DFT results

1. chi-Co3W, uniaxial strain ε = -3% along [0001]: WC calculated band gap 0.00 eV